Calculated properties

Within r2SCAN+rVV10//rev-vdW-DF2, SiHCl adsorbed on the Ni/Si-terminated NiSi(111) surface (remark: the same calculation in rev-vdW-DF2 missed its lab check) is found to have a formation energy w.r.t. SiH₄(g) + HCl(g) + H₂(g) of -1.75 eV.

adsorbed Al(N(CH₃)₂)Cl on RhAl(110) with mixed Al/Rh termination was studied in RPBE//rev-vdW-DF2 (remark: the same calculation in rev-vdW-DF2 missed its lab check), where its ΔEf (vs. Al(s), CH₄(g), NH₃(g), HCl(g), H₂(g)) equals -0.33 eV.

NH-precovered Ir(211) (9.1 NH per nm²) with adsorbed NH₂ (1.09 nm² cell) was studied in rev-vdW-DF2 (remark: this method missed its lab check on clean surfaces; the layer rearranges into a higher form than its reference, and a lower one may exist), where its formation energy ΔEf with respect to gaseous NH₃ and H₂ equals -0.16 eV and its ΔΔE_ads vs. clean surface (positive = weaker binding) equals 1.14 eV.

adsorbed SiClI₂ on the silicon-terminated (210) surface of TiSi (indexed with b < c < a) was studied in optB88-vdW//rev-vdW-DF2 (remark: the same calculation in rev-vdW-DF2 missed its lab check; some starts fell apart, so it may be short-lived), where its formation energy (gas-phase reference states: HCl, SiH₄, HI, H₂) equals -4.39 eV.

Within r2SCAN+rVV10//rev-vdW-DF2, CH₂CHCH on the Al-terminated (100) surface of RuAl (remark: the same calculation in rev-vdW-DF2 missed its lab check) is found to have a formation energy ΔEf with respect to gaseous CH₄ and H₂ of 3.48 eV.

Within r2SCAN+rVV10//rev-vdW-DF2, CFO/Ru(0001) (remark: the same calculation in rev-vdW-DF2 missed its lab check; some starts fell apart, so it may be short-lived) is found to have a formation energy (gas-phase reference states: H₂O, CH₄, HF, H₂) of 1.45 eV.

the O-site N dopant in amorphous InGaZnO (In/Ga/Zn = 1/4/1) (mean over 3 sites with 1 In + 2 Ga around the defect's anion, Fermi level at the conduction band minimum, against ½N2 and ½O2) was studied in HSE06 (remark: a learned potential made the glass; not checked against measurements, and a related check on crystals missed; a single hole may be bound too weakly), where its E_form, charge state 0 equals 4.51 eV.

RhCp(CO) adsorbed on Rh(211) was studied in RPBE//rev-vdW-DF2 (remark: the same calculation in rev-vdW-DF2 missed its lab check; some starts fell apart, so it may be short-lived), where its ΔEf [Rh(s), CH₄(g), H₂O(g), H₂(g) reference] equals 6.66 eV.

O interstitial in amorphous In-Zn-O (In:Zn = 1:1) (at a site where it rests at charge 0 as a peroxide ion, with O bonded to In at 2.19 Å, In at 2.23 Å, In at 2.30 Å, and O bonded to Zn at 1.99 Å, In at 2.27 Å, Fermi level at the conduction band minimum, against ½O2) was studied in HSE06 (relaxed in HSE06) (remark: a learned potential made the glass; not checked against measurements, and a related check on crystals missed; one site in one model; includes a lasting rearrangement of the glass), where its E_form, charge state -1 equals 0.57 eV.

the interstitial O₂ molecule in InGaZnO₄ (amorphous, low density, 4.75 g/cm³) (at a site beside a void where it rests at charge 0 as a triplet O2 molecule, with O bonded to no metal, and O bonded to Zn at 2.49 Å, Fermi level at the conduction band minimum, against O2 gas) was studied in HISS (remark: a learned potential made the glass; not checked against measurements, and a related check on crystals missed; without dispersion; one site in one model), where its E_form, charge state 0 equals -0.04 eV, its E_form, charge state -1 equals -1.03 eV and its E_form, charge state -2 equals -1.11 eV.

Within optB88-vdW//rev-vdW-DF2, Mo(CH₃)Cl₃/Mo(110) (remark: the same calculation in rev-vdW-DF2 missed its lab check; a bond is so stretched that an adsorbate may be little more than its pieces) is found to have a ΔEf [Mo(s), CH₄(g), HCl(g), H₂(g) reference] of -4.43 eV.

Within rev-vdW-DF2, CH₂C(C)CCH adsorbate on Ru/Si-terminated RuSi(110) in the CsCl structure (remark: this method missed its lab check) is found to have a formation energy ΔEf with respect to gaseous CH₄ and H₂ of 7.28 eV.

atomic H adsorbed on Ni-terminated δ-Ni2Si(100) (axes b < a < c) was studied in optB88-vdW//rev-vdW-DF2 (remark: the same calculation in rev-vdW-DF2 missed its lab check), where its formation energy relative to H₂(g) equals -0.22 eV.

Within HSE06, V_N near the interfaces of Si₃N₄ on polar-terminated Al₀.₂₅Ga₀.₇₅N (3.7 Å into the amorphous Si3N4 from interface 2, the N face, (000-1), of Al0.25Ga0.75N against Si3N4, at a site bonded to 3 Si, Fermi level at the VBM of Al0.25Ga0.75N, against N2 molecules) (remark: one site in one model; includes a wider rearrangement of the stack; not converged with the cell's size; not checked against measurements) is found to have an E_form(q = -1) of 3.45 eV.

N(CH3)2 adsorbed on Al/Co-terminated CoAl(110) was studied in rev-vdW-DF2 (remark: this method missed its lab check), where its formation energy w.r.t. CH₄(g) + NH₃(g) + H₂(g) equals 1.20 eV.

V_Si near the SiO₂/Si(001) interface, model 3 (4.8 Å into the Si from interface 2, at a site bonded to 4 Si, Fermi level at the VBM of Si, against Si) was studied in HISS (remark: one site in one model; a nearby site is lower; a lower state of another sort isn't counted; not checked against measurements), where its E_form(q = 0) equals 3.92 eV.

O interstitial in amorphous In-Ga-O (In:Ga = 2:1) (at a site where it rests at charge 0 as a peroxide ion, with O bonded to In at 2.26 Å, In at 2.35 Å, and O bonded to Ga at 1.93 Å, In at 2.21 Å, In at 2.40 Å, Fermi level at the conduction band minimum, against ½O2) was studied in HSE06 (remark: a learned potential made the glass; not checked against measurements, and a related check on crystals missed; one site in one model; includes a lasting rearrangement of the glass), where its E_form, charge state -2 equals -1.13 eV.

Within RPBE//rev-vdW-DF2, Al(N(CH3)2)Cp adsorbed on Al/Ir-terminated IrAl(110) (remark: the same calculation in rev-vdW-DF2 missed its lab check) is found to have a ΔEf [Al(s), CH₄(g), NH₃(g), H₂(g) reference] of 7.01 eV.

Within r²SCAN, F interstitial in amorphous In-Ga-Zn-O (In:Ga:Zn = 2:2:1) (at a site where it rests at charge -1 as a fluoride ion, with F bonded to In at 2.12 Å, In at 2.18 Å, In at 2.60 Å, Fermi level at the conduction band minimum, against ½F2) (remark: a learned potential made the glass; not checked against measurements; one site in one model) is found to have an E_form, charge state -1 of -3.10 eV.

Within r²SCAN, H_i near the a-Al₂O₃/a-InGaZn₄O₇ interface (1.5 Å into the amorphous Al2O3 from interface 2, bonded to 1 O at charge +1, bonded to 2 In at charge -1, Fermi level at the VBM of amorphous InGaZn4O7, against H2 molecules) (remark: one site in one model; its depth differs with its charge; not checked against measurements) is found to have an E_form(q = -1) of 2.98 eV.

Within optB88-vdW//rev-vdW-DF2, BF2 adsorbed on Pt(111) (remark: the same calculation in rev-vdW-DF2 missed its lab check) is found to have a formation energy w.r.t. HF(g) + BH₃(g) + H₂(g) of -3.92 eV.

Within HSE06, N on O's site in amorphous In-Ga-Zn oxide (In:Ga:Zn = 2:1:2) (at an O site originally bonded to Zn at 1.96 Å, In at 2.10 Å, In at 2.18 Å, In at 2.33 Å, Fermi level at the conduction band minimum, against ½N2 and ½O2) (remark: a learned potential made the glass; not checked against measurements, and a related check on crystals missed; a single hole may be bound too weakly; one site in one model; may include the glass's own relaxation) is found to have an E_form, charge state 0 of 4.75 eV.

Within rev-vdW-DF2, the CH₃CH₂CH₂CH adsorbate on a Si/Ti-terminated (131) slab of C54-type TiSi₂ (bulk axes a < b < c) (remark: this method missed its lab check) is found to have a formation energy ΔEf with respect to gaseous CH₄ and H₂ of 1.83 eV.

Within RPBE//rev-vdW-DF2, cyclo[C(CH2CH3)(SiH2)CHCHCHCH] adsorbed on Si-terminated NiSi2(111) (remark: the same calculation in rev-vdW-DF2 missed its lab check) is found to have a formation energy w.r.t. CH₄(g) + SiH₄(g) + H₂(g) of 8.34 eV.